Calculated properties

MS-B86bl gives a thin (11-20)-oriented layer of Au4 Mg1 Y1 Zn2 (film thickness ~9 Å) a density of states within about 0.2 eV of the Fermi level of 0.447 states/eV per atom.
hybrid DFT (HSE06) gives Au1 Mg2 Rh1 in P4/mmm, #123 a density of states within about 0.2 eV of the Fermi level of 0.237 states/eV per atom and a mean Fermi velocity of 7.475 10⁵ m/s.
rev-vdW-DF2 predicts that Si1 Zn1 Zr2 in Amm2, #38 has a density of states within about 0.2 eV of the Fermi level of 0.624 states/eV per atom and a mean Fermi velocity of 3.729 10⁵ m/s.
DFT-PBEsol predicts that Fe1 La1 Mn1 Si2 in I-4m2, #119 has a density of states within about 0.2 eV of the Fermi level of 0.639 states/eV per atom, a spin polarisation near the Fermi level of -14.98 % and a largest spin moment on one atom of 2.130 μB.
rVV10 gives a free-standing 2D crystal of I6 Na2 Tc1 in R-3, #148 (thickness of 3 layers) a density of states within about 0.2 eV of the Fermi level of 1.206 states/eV per atom.
r2SCAN+SOC predicts that Pd1 Te2 Zr6 in P-62m, #189 has a density of states within about 0.2 eV of the Fermi level of 0.510 states/eV per atom.
hybrid DFT (HSE06) gives the (100) surface of Co3 Ni1 in Pmmn, #59 (slab thickness = 6.0 Å) (remark: doubtful: the cells may be in different spin or electronic states, so their differences needn't come from the stated change) a density of states within about 0.2 eV of the Fermi level of 0.277 states/eV per atom, a spin polarisation near the Fermi level of -24.03 % and a largest spin moment on one atom of 2.132 μB.
HSE12+SOC gives the (110) surface of C1 N2 Nb1 Ti2 in I4mm, #107 (slab thickness = 8.6 Å) a density of states within about 0.2 eV of the Fermi level of 0.248 states/eV per atom.
r2SCAN+D3(BJ) predicts that Ni1 Se2 in P-3m1, #164 has a density of states within about 0.2 eV of the Fermi level of 0.433 states/eV per atom and a mean Fermi velocity of 4.905 10⁵ m/s.
HSE06+D3(BJ) gives a free-standing 2D crystal of Se3 Sn2 in R-3m, #166 (1-layer slab) a density of states within about 0.2 eV of the Fermi level of 0.279 states/eV per atom.
DFT-PBEsol predicts that the (10-10) surface of TiIr3 in P63/mmc (9.5 Å film) (remark: doubtful) has a density of states within about 0.2 eV of the Fermi level of 0.932 states/eV per atom.
hybrid DFT (HSE06) predicts that the (110) surface of Cu1 Nb1 Ru2 Ta2 in P4mm, #99 (slab thickness = 8.5 Å) has a density of states within about 0.2 eV of the Fermi level of 0.456 states/eV per atom.
HSEsol predicts that the (11-20) surface of Au3 Zn1 in P-6m2, #187 (slab thickness = 7.3 Å) has a density of states within about 0.2 eV of the Fermi level of 0.259 states/eV per atom.
DFT-PBEsol gives the (11-20) surface of Eu2 O2 S1 in P-3m1, #164 (slab thickness = 3.8 Å) a density of states within about 0.2 eV of the Fermi level of 1.673 states/eV per atom and a spin polarisation near the Fermi level of 100 %.
DFT-PBEsol predicts that the (100) surface of RuCu5 in C2/m (11.5 Å film) has a density of states within about 0.2 eV of the Fermi level of 0.558 states/eV per atom.
DFT-PBEsol gives the (110) surface of Heusler MgNi2Sb (slab thickness = 8.6 Å) (remark: doubtful) a density of states within about 0.2 eV of the Fermi level of 0.519 states/eV per atom.
DFT (r2SCAN) predicts that a thin (110)-oriented layer of C1 V2 (~7 Å thick, outermost V replaced by Mo) has a density of states within about 0.2 eV of the Fermi level of 0.928 states/eV per atom.
r2SCAN+SOC gives the (100) surface of Ag2 Al2 Ba1 in P4/nmm, #129 (slab thickness = 6.9 Å) a density of states within about 0.2 eV of the Fermi level of 0.611 states/eV per atom.
MS1 gives the (10-10) surface of Mo1 P2 V1 in P-3m1, #164 (slab thickness = 10.9 Å) a density of states within about 0.2 eV of the Fermi level of 0.615 states/eV per atom.
BLYP predicts that the (11-20) surface of MgYNi2Si2 in P-3m1 (8.1 Å film) has a density of states within about 0.2 eV of the Fermi level of 0.655 states/eV per atom.
GAM predicts that the (11-20) surface of Cu1 Ni5 in P-6m2, #187 (slab thickness = 7.4 Å) has a density of states within about 0.2 eV of the Fermi level of 1.662 states/eV per atom, a spin polarisation near the Fermi level of -81.56 % and a largest spin moment on one atom of 0.776 μB.
hybrid DFT (HSE06) predicts that the (010) surface of C1 Ga2 La2 Ru2 in C2/m, #12 (slab thickness = 10.6 Å) has a density of states within about 0.2 eV of the Fermi level of 0.454 states/eV per atom.
optB88-vdW predicts that the (11-20) surface of Ag1 Ba1 Zn2 in R-3m, #166 (slab thickness = 4.5 Å) has a density of states within about 0.2 eV of the Fermi level of 0.741 states/eV per atom.
hybrid DFT (HSE06) gives Al5 Au1 Ru4 in P4/mmm, #123 a density of states within about 0.2 eV of the Fermi level of 0.282 states/eV per atom.
DFT (r2SCAN) predicts that the (110) surface of Ca2 In1 Pd1 in P4/mmm, #123 (slab thickness = 7.4 Å) has a density of states within about 0.2 eV of the Fermi level of 0.700 states/eV per atom.
DFT (r2SCAN) gives the (11-20) surface of SrAg2Zn in R3m (9.1 Å film) a density of states within about 0.2 eV of the Fermi level of 0.404 states/eV per atom.
DFT (r2SCAN) gives a thin (0001)-oriented layer of In3 Rh2 (~11 Å thick, outermost In replaced by Cd) a density of states within about 0.2 eV of the Fermi level of 0.574 states/eV per atom.
BLYP predicts that the (100) surface of Ir1 Mn1 P2 Sr1 in I-4m2, #119 (slab thickness = 7.9 Å) has a density of states within about 0.2 eV of the Fermi level of 0.555 states/eV per atom, a spin polarisation near the Fermi level of -43.28 % and a largest spin moment on one atom of 2.484 μB.
hybrid DFT (HSE06) gives a (110) film of ZrRhCuIn (about 9 Å thick) a density of states within about 0.2 eV of the Fermi level of 0.474 states/eV per atom.
SCAN+rVV10 predicts that Al1 Mg1 Rh2 in P4/mmm, #123 has a density of states within about 0.2 eV of the Fermi level of 0.259 states/eV per atom and a mean Fermi velocity of 8.131 10⁵ m/s.
hybrid DFT (HSE06) predicts that the (0001) surface of Mo3 Ta2 in R-3m, #166 (slab thickness = 13.9 Å) has a density of states within about 0.2 eV of the Fermi level of 0.561 states/eV per atom.
mBEEF predicts that PtNi5 in P4/mmm has a density of states within about 0.2 eV of the Fermi level of 1.135 states/eV per atom, a spin polarisation near the Fermi level of -71.84 % and a largest spin moment on one atom of 0.812 μB.